Q: What does r²SCAN give for ScFeGa [Amm2]?
A: The resistivity times mean free path along worst axis is 41.4 ×10⁻¹⁶ Ω m² and the spin polarisation of current is 25 %.

Q: What does r²SCAN give for NiCu [Pnma, No. 62]?
A: The resistivity times mean free path along worst axis is 10.7 ×10⁻¹⁶ Ω m² and the spin polarisation of current is 73 %.

Task: estimate the r²SCAN result for Mg2Pd3P [R-3m, No. 166].
Answer: resistivity times mean free path along worst axis 14.0 ×10⁻¹⁶ Ω m²

Q: What does r2SCAN+rVV10 give for Ba2MgPd3Sb4 [P-4m2, No. 115]?
A: The resistivity times mean free path along worst axis is 57.4 ×10⁻¹⁶ Ω m².

Q: What does r²SCAN give for ScCoSn [P4/nmm, No. 129]?
A: The resistivity times mean free path along worst axis is 43.2 ×10⁻¹⁶ Ω m².

Task: estimate the r²SCAN result for Zr3GeC2 [P63/mmc].
Answer: resistivity times mean free path along worst axis 19.2 ×10⁻¹⁶ Ω m²

Q: What does r²SCAN give for FeCo [Amm2, No. 38]?
A: The resistivity times mean free path along worst axis is 9.44 ×10⁻¹⁶ Ω m² and the spin polarisation of current is 67 %.

Q: What does r²SCAN give for MgHfZr2 [P4/mmm, No. 123]?
A: The resistivity times mean free path along worst axis is 18.8 ×10⁻¹⁶ Ω m².

Task: estimate the r²SCAN result for CoNiPt2 [Cmmm, No. 65].
Answer: resistivity times mean free path along worst axis 9.90 ×10⁻¹⁶ Ω m² and spin polarisation of current 39 %

Task: estimate the r²SCAN result for Sc2MgCu2Au2Al [P-4m2, No. 115].
Answer: resistivity times mean free path along worst axis 12.1 ×10⁻¹⁶ Ω m²

Q: What does r²SCAN give for VWN [P4/nmm, No. 129]?
A: The resistivity times mean free path along worst axis is 26.2 ×10⁻¹⁶ Ω m².

Q: What does r²SCAN give for ZrNi6Sn [P4/mmm]?
A: The resistivity times mean free path along worst axis is 31.8 ×10⁻¹⁶ Ω m².